Calculated properties

formula & case & functional & remark & energy of segregation to the TiN free surface created by fracture, from a substitutional site in bulk CuAl$_{2}$ (negative if exothermic) [eV] \\
\hline
Sn_Al at the Al-terminated θ-CuAl$_{2}$(001)/TiN(001) coincidence interface & one solute atom per 0.72 nm², with TiN strained 0.3% and 0.3% to fit a 1:4 surface-cell match at 0° rotation & r²SCAN & not checked against measurements; an idealized interface, with no sites tried inside the TiN & 0.57 \\